r2SCAN run on RaSiC3 (space group P6/mmm), dilute O solute finished: solution energy of O on the C site = 2.40 eV, solution energy of O on the C site at saturation = 7.70 eV, change in supercell volume on replacing one carbon atom with oxygen = 1.8 Å3
r2SCAN run on NiCuC (space group P-3m1, #164), O in dilute solid solution finished: solution energy of O on the C site = 1.22 eV, solution energy of O on the C site at saturation = 3.57 eV, change in supercell volume on replacing one carbon atom with oxygen = 1.0 Å3